Calculated properties

[HSE06 on r2SCAN geometries] amorphous InGaZnO4, O atom (bonded to 1 In, 1 Ga and 1 Zn; to 2 In, 1 Ga and 1 Zn without the defect; 3.82 Å from the defect) at an O vacancy holding two H (charge 0; as two H on metals; the missing O was bonded to 1 In, 1 Ga and 1 Zn; nearest metals Ga at 1.8 Å, Zn at 2.2 Å, In at 2.3 Å, Zn at 2.8 Å and Ga at 3.6 Å) (remark: such values missed their lab check; a learned potential made the glass; includes a lasting rearrangement of the glass): C_Q (e²qQ/h) of ¹⁷O = -2.57 MHz